DFT results

| Formula | Symmetry | System | Method | Remark | Surface energy [J/m²] |
|---|---|---|---|---|---|
| Ta5Sb4 | I4/m | (001) surface, 5.3 Å film | r2SCAN | - | 1.6 |
| trigonal ordered Cd0.25Zn0.75Se0.75Te0.25 | P3m1 | (11-20) face, 4.1 Å slab | r2SCAN | - | 0.2 |
| hexagonal Hf4C2AsSe | P-6m2 | (11-20) face, 5.1 Å slab | HSE06 | doubtful: it includes the strain energy of another functional's geometry | 2.3 |
| orthorhombic MgCa2S3 | Immm | (100) face, 11.6 Å slab | r2SCAN | - | 1.0 |
| monoclinic Sn3InAg | C2/m | (001) face, 11.6 Å slab | r²SCAN+SOC | doubtful: it includes the strain energy of another functional's geometry | 0.4 |
| rhombohedral CuGePSe | R3m | (11-20) face, 5.8 Å slab | PBEsol | - | 0.6 |
| tetragonal ZrYAs | I4/mmm | (100) face, 6.1 Å slab | PET-OMAD-S (machine-learned potential) | - | 1.4 |
| perovskite HfSrS3 | Pnma | (100) face, 3.5 Å slab | HISS+SOC | doubtful: it includes the strain energy of another functional's geometry | 1.0 |